DFT results

We ran GGA-PBEsol on AgAlSiO4 (I-4, no. 82) and found that its static relative permittivity is 6.5. When aluminum silver selenide (Al5AgSe8) (F-43m, no. 216) is calculated with PET-MAD-S 1.6 (machine-learned potential), the formation energy is -0.88 eV per atom. When ordered Ga0.4Al0.6N (R3m, no. 160) is calculated with MACE-MPA-0 (machine-learned potential) (remark: without LO-TO splitting), the highest-frequency Γ mode without LO–TO splitting is 817 cm^-1. We ran PET-OMat-S (machine-learned potential) on NiCo2GeSi2 (P4mm) and found that its formation energy is -0.29 eV per atom. We ran rVV10 on HfSn3SSe7 (P3m1) and found that its atomic volume is 26.3 Å^3/atom. When the Ti-Nb-Ni-Ru compound TiNb2Ni2Ru (I4/mmm, no. 139) is calculated with optB86b-vdW (remark: doubtful: it includes the strain energy of another functional's geometry), the formation energy is -0.28 eV per atom. We ran PBEsol+U on ordered Ta0.5Nb0.5VO5 (Amm2, no. 38) and found that its lowest zone-centre optic mode frequency (negative when imaginary) is -53.25 cm^-1, its direction-averaged optical dielectric constant is 5.292 and its static refractive index n(0) averaged over directions is 2.300. We ran HSE on Ca2MgS3 (Immm) and found that its theoretical band gap is 3.62 eV. When AsPO2F6 (P-1) (at 4 GPa) is calculated with rVV10, the atomic volume is 11.4 Å^3/atom. When CaGaSiN (P4/nmm, no. 129) is calculated with HSE, the atomic volume is 17.0 Å^3/atom. We ran BEEF-vdW on barium molybdenum oxide (BaMo2O4) (Imma, no. 74) and found that its atomic volume is 14.8 Å^3/atom. We ran HISS on TiTa2NbC4 (Pmm2) and found that its atomic volume is 10.7 Å^3/atom.